DFT results

Q: What does r²SCAN + Boltzmann transport with a constant mean free path give for Hf3As2 (Pnma) (r2SCAN structure, axes b < c < a) (remark: this method missed its lab check)?
A: The apparent carrier density from the size of the mean Hall coefficient at 295 K is 0.718 ×10²² cm⁻³ and the Hall mobility at 295 K per nm of mean free path is 2.66 cm²/(V s).

Q: What does PBEsol + Boltzmann transport with a constant mean free path give for Sn2Cu2La (#129) (relaxed using the r2SCAN functional) (remark: the same calculation in r2SCAN missed its lab check)?
A: The apparent carrier density from the size of the mean Hall coefficient at 295 K is 1.97 ×10²² cm⁻³ and the Hall mobility at 295 K per nm of mean free path is 1.84 cm²/(V s).

Task: estimate the PBEsol + Boltzmann transport with a constant mean free path result for PbTi2C MAX phase (relaxed using the r2SCAN functional) (remark: the same calculation in r2SCAN missed its lab check; so anisotropic that a polycrystal's value can lie far from the mean).
Answer: apparent carrier density from the size of the mean Hall coefficient at 295 K 2.36 ×10²² cm⁻³ and Hall mobility at 295 K per nm of mean free path 2.06 cm²/(V s)

Task: estimate the HSE06 + Boltzmann transport with a constant mean free path result for RhBaGe3 (#107) (relaxed using the r2SCAN functional) (remark: the same calculation in r2SCAN missed its lab check).
Answer: apparent carrier density from the size of the mean Hall coefficient at 295 K 5.12 ×10²² cm⁻³ and Hall mobility at 295 K per nm of mean free path 0.583 cm²/(V s)

Task: estimate the r²SCAN + Boltzmann transport with a constant mean free path result for CuPtAsS2 (Cmc21) (r2SCAN structure, axes a < c < b) (remark: this method missed its lab check; its Fermi surface is small, so slight doping could change this greatly; it has a gap, or nearly one, in some functional, so may be no metal).
Answer: apparent carrier density from the size of the mean Hall coefficient at 295 K 0.0230 ×10²² cm⁻³ and Hall mobility at 295 K per nm of mean free path 6.73 cm²/(V s)

Task: estimate the LAK + Boltzmann transport with a constant mean free path result for In2PdSr (#63) (r2SCAN-optimized geometry with lattice parameters a < c < b) (remark: the same calculation in r2SCAN missed its lab check).
Answer: apparent carrier density from the size of the mean Hall coefficient at 295 K 5.09 ×10²² cm⁻³ and Hall mobility at 295 K per nm of mean free path 0.658 cm²/(V s)

Task: estimate the r²SCAN+SOC + Boltzmann transport with a constant mean free path result for A15 OsNb3 (#223) (relaxed using the r2SCAN functional) (remark: the same calculation in r2SCAN missed its lab check).
Answer: apparent carrier density from the size of the mean Hall coefficient at 295 K 10.3 ×10²² cm⁻³ and Hall mobility at 295 K per nm of mean free path 0.545 cm²/(V s)

Q: What does r²SCAN+SOC + Boltzmann transport with a constant mean free path give for Sn2Au2Sr (#129) (relaxed using the r2SCAN functional) (remark: the same calculation in r2SCAN missed its lab check)?
A: The apparent carrier density from the size of the mean Hall coefficient at 295 K is 2.57 ×10²² cm⁻³ and the Hall mobility at 295 K per nm of mean free path is 1.47 cm²/(V s).

Q: What does r²SCAN + Boltzmann transport with a constant mean free path give for Mg2Ir5BeB2 (P4/mbm) (r2SCAN structure) (remark: this method missed its lab check; may not be converged; so anisotropic that a polycrystal's value can lie far from the mean)?
A: The apparent carrier density from the size of the mean Hall coefficient at 295 K is 2.75 ×10²² cm⁻³ and the Hall mobility at 295 K per nm of mean free path is 1.86 cm²/(V s).

Q: What does r²SCAN+SOC + Boltzmann transport with a constant mean free path give for Pb5Rh4 (#69) (r²SCAN geometry, a < b < c setting) (remark: the same calculation in r2SCAN missed its lab check)?
A: The apparent carrier density from the size of the mean Hall coefficient at 295 K is 1.29 ×10²² cm⁻³ and the Hall mobility at 295 K per nm of mean free path is 1.56 cm²/(V s).

Task: estimate the PBEsol + Boltzmann transport with a constant mean free path result for Al3CuLa (#107) (relaxed using the r2SCAN functional) (remark: the same calculation in r2SCAN missed its lab check).
Answer: apparent carrier density from the size of the mean Hall coefficient at 295 K 1.46 ×10²² cm⁻³ and Hall mobility at 295 K per nm of mean free path 2.11 cm²/(V s)

Task: estimate the PBEsol + Boltzmann transport with a constant mean free path result for PbZn5La2 (#63) (r2SCAN-optimized geometry with lattice parameters a < c < b) (remark: the same calculation in r2SCAN missed its lab check; so anisotropic that a polycrystal's value can lie far from the mean).
Answer: apparent carrier density from the size of the mean Hall coefficient at 295 K 4.45 ×10²² cm⁻³ and Hall mobility at 295 K per nm of mean free path 0.533 cm²/(V s)

Task: estimate the PBEsol + Boltzmann transport with a constant mean free path result for Au5Ca (#216) (relaxed using the r2SCAN functional) (remark: the same calculation in r2SCAN missed its lab check).
Answer: apparent carrier density from the size of the mean Hall coefficient at 295 K 4.76 ×10²² cm⁻³ and Hall mobility at 295 K per nm of mean free path 0.659 cm²/(V s)

Q: What does PBEsol + Boltzmann transport with a constant mean free path give for Sc3PbC (Pm-3m) (r2SCAN structure) (remark: the same calculation in r2SCAN missed its lab check)?
A: The apparent carrier density from the size of the mean Hall coefficient at 295 K is 1.45 ×10²² cm⁻³ and the Hall mobility at 295 K per nm of mean free path is 2.12 cm²/(V s).

Q: What does LAK + Boltzmann transport with a constant mean free path give for cubic Laves phase Al2Lu (Fd-3m) (r2SCAN structure) (remark: the same calculation in r2SCAN missed its lab check)?
A: The apparent carrier density from the size of the mean Hall coefficient at 295 K is 2.02 ×10²² cm⁻³ and the Hall mobility at 295 K per nm of mean free path is 2.21 cm²/(V s).

Task: estimate the HSE06 + Boltzmann transport with a constant mean free path result for Ir3Li (#44) (r2SCAN-optimized geometry with lattice parameters a < c < b) (remark: the same calculation in r2SCAN missed its lab check).
Answer: apparent carrier density from the size of the mean Hall coefficient at 295 K 4.12 ×10²² cm⁻³ and Hall mobility at 295 K per nm of mean free path 1.91 cm²/(V s)